DFT results

When Re incorporated on the Y sublattice (ReY) in B1 yttrium(III) nitride (1 out of 16) is calculated with PBEsol, the net spin moment of the cell is 2 μB and the largest spin moment on one atom is 1.003 μB. When W incorporated on the Te sublattice (WTe) in paratellurite (tellurium(IV) oxide) (1 out of 8) is calculated with r2SCAN, the net spin moment of the cell is 2 μB. We ran vdW-DF-cx on Ga incorporated on the Mo sublattice (GaMo) in 2H-molybdenum(IV) selenide (1 out of 8) (remark: doubtful: the moment doesn't fit the electron count, so bands are partly filled on this k-mesh) and found that its net spin moment of the cell is 0.510 μB and its largest spin moment on one atom is 0.089 μB. We ran vdW-DF-cx on the neutral O vacancy (VO) (site 2 of 4) in Ba<sub>2</sub>MnAs<sub>2</sub>O<sub>8</sub> [P-1] (26-site supercell) and found that its net spin moment of the cell is 10 μB and its largest spin moment on one atom is 4.501 μB. When Ti incorporated on the Ta sublattice (TiTa) in half-Heusler TaCoSn (1 out of 8) is calculated with SOGGA (remark: doubtful), the net spin moment of the cell is 0.259 μB and the largest spin moment on one atom is 0.037 μB. When Sb substituting for Te in WMoSe3Te [P-3m1] (1 in 8) is calculated with rVV10 (remark: doubtful), the net spin moment of the cell is 0.486 μB and the largest spin moment on one atom is 0.057 μB. We ran PBEsol on a neutral Al vacancy in AlB6N7 [C2] (56-atom cell) and found that its net spin moment of the cell is 3 μB and its largest spin moment on one atom is 0.398 μB. We ran HSE06 on a neutral Li vacancy in Li2VF6 [P42/mnm] (36-atom cell) and found that its net spin moment of the cell is 3 μB and its largest spin moment on one atom is 0.968 μB. When Tl incorporated on the Cd sublattice (TlCd) in UCdO<sub>4</sub> [R-3m] (1 out of 4) is calculated with r2SCAN, the net spin moment of the cell is 1 μB and the largest spin moment on one atom is 0.365 μB. We ran HSE06 on La incorporated on the Ba sublattice (LaBa) (6-fold site) in Ba<sub>4</sub>HfO<sub>6</sub> [R-3c] (1 out of 16) (remark: doubtful) and found that its net spin moment of the cell is 1 μB. We ran r2SCAN on Cr incorporated on the Mg sublattice (CrMg) in wurtzite magnesium telluride (1 out of 18) and found that its net spin moment of the cell is 4 μB and its largest spin moment on one atom is 3.774 μB. When Ti incorporated on the Mg sublattice (TiMg) in Mg<sub>2</sub>GeO<sub>4</sub> (magnesium orthogermanate) [I4<sub>1</sub>/amd] (1 out of 8) is calculated with BLYP (remark: doubtful: the moment doesn't fit the electron count, so bands are partly filled on this k-mesh), the net spin moment of the cell is 1.209 μB and the largest spin moment on one atom is 1.025 μB.